{"compound": "Y4Rh7Sn6", "space_group": "Im-3m", "method": "r²SCAN", "Vzz(Y) [×10²¹ V/m²]": 12.1, "Y quadrupolar asymmetry parameter ηQ": 0.00, "Vzz(Sn) [×10²¹ V/m²]": 4.73, "Sn quadrupolar asymmetry parameter ηQ": 0.00}
{"compound": "Y2Pd4In3", "space_group": "Cmce", "method": "r²SCAN", "hyperbolic bandwidth [eV]": 0.00, "average interband ε₂ between 800 and 2500 nm": 40}